N on C's site with added H near the interface of nitrided SiO2 on the polar faces of 4H-SiC, Si-face 4H-SiC(0001)/nitrided SiO2 interface 1, 3.8 Å on the 4H-SiC side by DFT (r2SCAN) (remark: one site in one model; not checked against measurements) → binding energy (positive if bound) relative to a free H atom (charge 0 before and after) 2.30 eV, binding energy (positive if bound) relative to a free H atom (Fermi level at mid-gap of 4H-SiC) 0.69 eV, binding energy (positive if bound) relative to a free H atom (Fermi level at the CBM of 4H-SiC) 1.99 eV
N vacancy near the Si3N4-on-Si(001) interface after H addition to the defect, 3.7 Å deep in a-Si3N4, measured from interface 1 by DFT (r2SCAN) (remark: one site in one model; not checked against measurements) → binding energy (positive if bound) relative to a free H atom (charge 0 before and after) 3.09 eV, binding energy (positive if bound) relative to a free H atom (charge -1 before and after) 1.53 eV, binding energy (positive if bound) relative to a free H atom (Fermi level at the VBM of Si) 2.93 eV, binding energy (positive if bound) relative to a free H atom (Fermi level at mid-gap of Si) 3.09 eV, binding energy (positive if bound) relative to a free H atom (Fermi level at the CBM of Si) 2.84 eV
Si vacancy with added H near the interface of HfO2/SiO2 on Si0.75Ge0.25(001) strained to Si, Si0.75Ge0.25 side, 3.1 Å from interface 1, i.e. the upper (001) face of Si0.75Ge0.25 meeting SiO2 by DFT (r2SCAN) (remark: one site in one model; a nearby site is lower; a lower state of another sort isn't counted; not checked against measurements) → binding energy (positive if bound) relative to a free H atom (charge -1 before and after) 3.24 eV
(V_N + H) near the interface of polar-oriented GaN with overlying Si3N4, GaN(0001)/a-Si3N4, Ga face, interface 1, distance 1.2 Å into a-Si3N4 by HISS (remark: one site in one model; not checked against measurements) → binding energy (positive if bound) relative to a free H atom (charge +1 before and after) 2.26 eV, binding energy (positive if bound) relative to a free H atom (charge 0 before and after) 3.12 eV, binding energy (positive if bound) relative to a free H atom (Fermi level at the CBM of GaN) 2.41 eV
an O vacancy with added H near the interface of amorphous ZrO2 on amorphous SiO2, 1.2 Å into the amorphous ZrO2 from interface 1 by hybrid DFT (HSE06) (remark: one site in one model; the defect moves or rebonds away from this site; a lower structure may be missing; the passivant doesn't stay bonded at the defect; includes a wider rearrangement of the stack; not checked against measurements) → binding energy (positive if bound) relative to a free H atom (charge +2 before and after) 0.94 eV
C_O + H near the interface of amorphous HfO2 on amorphous InGaZnO4, 6.7 Å deep in a-InGaZnO4, measured from interface 1 by hybrid DFT (HSE06) (remark: one site in one model; includes a wider rearrangement of the stack; an unsure charge correction; the passivant doesn't stay bonded at the defect; a nearby site is lower; a lower state of another sort isn't counted; not checked against measurements) → binding energy (positive if bound) relative to a free H atom (Fermi level at the VBM of amorphous InGaZnO4) 4.37 eV, binding energy (positive if bound) relative to a free H atom (Fermi level at mid-gap of amorphous InGaZnO4) 3.06 eV
an O vacancy with added H near the interface of HfO2 on Si(001), 1.1 Å into the amorphous HfO2 from interface 1, the upper (001) face of Si against HfO2 by HISS (remark: one site in one model; not checked against measurements) → binding energy (positive if bound) relative to a free H atom (charge 0 before and after) 1.54 eV, binding energy (positive if bound) relative to a free H atom (Fermi level at the VBM of Si) 3.36 eV, binding energy (positive if bound) relative to a free H atom (Fermi level at mid-gap of Si) 2.65 eV
O vacancy with added H near the amorphous HfO2/amorphous SiO2 interface (model 2), 0.3 Å deep in a-HfO2, measured from interface 1 by hybrid DFT (HSE06) (remark: one site in one model; a lower structure may be missing; not checked against measurements) → binding energy (positive if bound) relative to a free H atom (Fermi level at mid-gap of amorphous HfO2) 2.37 eV
an O vacancy with added H near the interface of Al2O3 on In0.5Ga0.5As(110), 0.3 Å into the amorphous Al2O3 from interface 1, the upper (110) face of In0.5Ga0.5As against Al2O3 by DFT (r2SCAN) (remark: one site in one model; includes a wider rearrangement of the stack; the passivant doesn't stay bonded at the defect; its depth differs with its charge; not checked against measurements) → binding energy (positive if bound) relative to a free H atom (Fermi level at the VBM of In0.5Ga0.5As) 2.70 eV, binding energy (positive if bound) relative to a free H atom (Fermi level at mid-gap of In0.5Ga0.5As) 2.60 eV, binding energy (positive if bound) relative to a free H atom (Fermi level at the CBM of In0.5Ga0.5As) 2.51 eV
nitrogen vacancy with an added hydrogen atom near the interface of SiO2 deposited on GaN(1-100), 0.5 Å deep in GaN, measured from interface 1 by HISS (remark: one site in one model; includes a wider rearrangement of the stack; its depth differs with its charge; not checked against measurements) → binding energy (positive if bound) relative to a free H atom (charge +2 before and after) 3.36 eV, binding energy (positive if bound) relative to a free H atom (charge +1 before and after) 2.29 eV
O vacancy with added H near the amorphous ZrO2/amorphous Al2O3 interface, 0.1 Å deep in a-Al2O3, measured from interface 1 by hybrid DFT (HSE06) (remark: one site in one model; the defect moves or rebonds away from this site; includes a wider rearrangement of the stack; not checked against measurements) → binding energy (positive if bound) relative to a free H atom (charge +1 before and after) 2.21 eV
Ge on Ga's site with added H near the interface of Al2O3 on GaN(0001), distance from interface 1 3.5 Å, within GaN, (0001) Ga-face in contact with Al2O3 by DFT (r2SCAN) (remark: one site in one model; not checked against measurements) → binding energy (positive if bound) relative to a free H atom (charge +1 before and after) -0.18 eV, binding energy (positive if bound) relative to a free H atom (Fermi level at the CBM of GaN) 1.14 eV
V_Si plus added H close to the interface between HfSiO4 and Si(001), depth 3.1 Å in the Si, upper (001) face against HfSiO4, interface 1 by hybrid DFT (HSE06) (remark: one site in one model; includes a wider rearrangement of the stack; the defect moves or rebonds away from this site; its depth differs with its charge; not checked against measurements) → binding energy (positive if bound) relative to a free H atom (Fermi level at the VBM of Si) 2.14 eV
Si vacancy with added H near the interface of amorphous SiO2 on amorphous InGaZnO4, 1.8 Å deep in a-SiO2, measured from interface 1 by hybrid DFT (HSE06) (remark: one site in one model; includes a wider rearrangement of the stack; not checked against measurements) → binding energy (positive if bound) relative to a free H atom (charge +1 before and after) 5.37 eV, binding energy (positive if bound) relative to a free H atom (charge 0 before and after) 4.60 eV, binding energy (positive if bound) relative to a free H atom (charge -1 before and after) 5.04 eV, binding energy (positive if bound) relative to a free H atom (Fermi level at mid-gap of amorphous InGaZnO4) 5.37 eV
N_O + H near the interface of amorphous HfO2 on amorphous InGaZn4O7, 6.7 Å deep in a-InGaZn4O7, measured from interface 1 by hybrid DFT (HSE06) (remark: one site in one model; includes a wider rearrangement of the stack; an unsure charge correction; its depth differs with its charge; the passivant doesn't stay bonded at the defect; not checked against measurements) → binding energy (positive if bound) relative to a free H atom (charge +5 before and after) 3.34 eV, binding energy (positive if bound) relative to a free H atom (charge +4 before and after) 2.21 eV, binding energy (positive if bound) relative to a free H atom (Fermi level at the VBM of amorphous InGaZn4O7) 5.57 eV, binding energy (positive if bound) relative to a free H atom (Fermi level at mid-gap of amorphous InGaZn4O7) 4.33 eV
•In≡As2O dangling bond with an added H, near the Al2O3/InAs(001) interface with In termination, site in InAs, distance to interface 2 = 0.5 Å, lower (001) face terminated by cations, next to Al2O3 by hybrid DFT (HSE06) (remark: one site in one model; a nearby site is lower; a lower state of another sort isn't counted; a lower structure may be missing; not checked against measurements) → binding energy (positive if bound) relative to a free H atom (Fermi level at the VBM of InAs) 1.39 eV, binding energy (positive if bound) relative to a free H atom (Fermi level at mid-gap of InAs) 1.51 eV, binding energy (positive if bound) relative to a free H atom (Fermi level at the CBM of InAs) 1.63 eV
Si dangling bond (backed by two Si and one Ge) with added H near the interface of SiO2 on Si0.5Ge0.5(001) strained to Si, 0.8 Å deep in Si0.5Ge0.5, measured from interface 2 by hybrid DFT (HSE06) (remark: one site in one model; a lower structure may be missing; this method missed its lab check) → binding energy (positive if bound) relative to a free H atom (charge 0 before and after) 3.37 eV, binding energy (positive if bound) relative to a free H atom (Fermi level at the VBM of Si0.5Ge0.5) 3.37 eV, binding energy (positive if bound) relative to a free H atom (Fermi level at mid-gap of Si0.5Ge0.5) 3.37 eV, binding energy (positive if bound) relative to a free H atom (Fermi level at the CBM of Si0.5Ge0.5) 3.05 eV
Al vacancy with added H near the amorphous Al2O3/amorphous InGaZnO4 interface, 1.8 Å deep in a-Al2O3, measured from interface 1 by DFT (r2SCAN) (remark: one site in one model; the passivant doesn't stay bonded at the defect; its depth differs with its charge; not checked against measurements) → binding energy (positive if bound) relative to a free H atom (charge 0 before and after) 5.55 eV, binding energy (positive if bound) relative to a free H atom (Fermi level at the VBM of amorphous InGaZnO4) 5.55 eV
O vacancy with added H near the amorphous Al2O3/amorphous SiO2 interface, 1.2 Å deep in a-Al2O3, measured from interface 2 by hybrid DFT (HSE06) (remark: one site in one model; not checked against measurements) → binding energy (positive if bound) relative to a free H atom (charge +1 before and after) 4.08 eV, binding energy (positive if bound) relative to a free H atom (charge 0 before and after) 1.41 eV, binding energy (positive if bound) relative to a free H atom (charge -1 before and after) 3.20 eV, binding energy (positive if bound) relative to a free H atom (Fermi level at the CBM of amorphous Al2O3) 3.11 eV
(V_O + H) near the interface of monolayer MoS2 with an overlying amorphous SiO2 film, 1.8 Å deep in a-SiO2, measured from interface 1 by r²SCAN+rVV10 (remark: one site in one model; not checked against measurements) → binding energy (positive if bound) relative to a free H atom (Fermi level at mid-gap of monolayer MoS2) 2.71 eV
Si dangling bond (backed by three Si) with added H near the interface of SiO2 on Si0.75Ge0.25(001) strained to Si, 0.8 Å deep in Si0.75Ge0.25, measured from interface 2 by DFT (r2SCAN) (remark: one site in one model; a lower structure may be missing; the same calculation in HSE06 missed its lab check) → binding energy (positive if bound) relative to a free H atom (charge 0 before and after) 3.38 eV, binding energy (positive if bound) relative to a free H atom (Fermi level at the VBM of Si0.75Ge0.25) 3.38 eV, binding energy (positive if bound) relative to a free H atom (Fermi level at mid-gap of Si0.75Ge0.25) 3.38 eV, binding energy (positive if bound) relative to a free H atom (Fermi level at the CBM of Si0.75Ge0.25) 3.25 eV
H-decorated N dangling bond with two Si neighbours near the interface of Si3N4 on the polar surfaces of Al0.25Ga0.75N, within amorphous Si3N4, 5.4 Å from interface 1 (Al0.25Ga0.75N (0001), metal face, against Si3N4) by HISS (remark: one site in one model; a lower structure may be missing; a form with H as a separate proton is probably lower; not checked against measurements) → binding energy (positive if bound) relative to a free H atom (charge 0 before and after) 4.89 eV, binding energy (positive if bound) relative to a free H atom (Fermi level at the VBM of Al0.25Ga0.75N) 2.80 eV
Al on Zn's site with added H near the interface of amorphous Al2O3 on ZnO(11-20), 2.3 Å deep in ZnO, measured from interface 1 by DFT (r2SCAN) (remark: one site in one model; not checked against measurements) → binding energy (positive if bound) relative to a free H atom (Fermi level at the VBM of ZnO) 3.41 eV, binding energy (positive if bound) relative to a free H atom (Fermi level at mid-gap of ZnO) 2.79 eV, binding energy (positive if bound) relative to a free H atom (Fermi level at the CBM of ZnO) 2.17 eV
Si vacancy with added H near the interface of SiO2 on Si(001) (model 3), in the silicon, 3.4 Å away from interface 1 by hybrid DFT (HSE06) (remark: one site in one model; includes a wider rearrangement of the stack; its rebonding leaves an atom further out short of a bond; not checked against measurements) → binding energy (positive if bound) relative to a free H atom (charge -1 before and after) 3.05 eV, binding energy (positive if bound) relative to a free H atom (Fermi level at the CBM of Si) 3.05 eV